Formula; Case; Method; Remark; ε∞,aa; Optical dielectric constant along the b axis; High-frequency dielectric constant along c
Ruddlesden-Popper Ca2ZrO4; stress-free, space group Pbca, the ideal Ruddlesden-Popper cell's axes a ≤ b; r²SCAN+rVV10; "not checked against measurements; from finite fields, so perhaps 2-3% low"; 3.86; 3.86; 3.80
perovskite SrTiO₃ with 5 Ti replaced by Hf in a supercell of 8 formula units; SG P1, 1 SQS cell, unstressed, pc axes a ≤ b ≤ c; PBEsol; the same calculation in PBEsol on the r2SCAN+rVV10 structure missed its lab check; 4.87; 4.98; 4.88
TiO₂:Y,F (rutile, 1 Y_Ti + 1 F_O in 8 f.u.); lowest-energy configuration in the search, zero-stress geometry, symmetry Cm, a ≤ b along the parent rutile axes; PBEsol on r²SCAN+rVV10 geometries; this method missed its lab check; 6.14; 6.14; 6.94
Al-doped, O-deficient anatase TiO₂ (2 Al_Ti + 1 V_O in 16 f.u.); space group P1, single quasi-random configuration, relaxed stress-free cell, referred to ideal anatase axes with a ≤ b; PBEsol; the same calculation in PBEsol on the r2SCAN+rVV10 structure missed its lab check; 6.20; 5.95; 5.72